Calculated properties

| crystal | space group | system | functional | defect formation energy [eV] |
|---|---|---|---|---|
| Ta₄AuC₂P | P6̄m2, hexagonal | neutral carbon on the gold site (C_Au), relative to the pure elements, supercell of 32 atoms | GGA-PBEsol | 3.3 |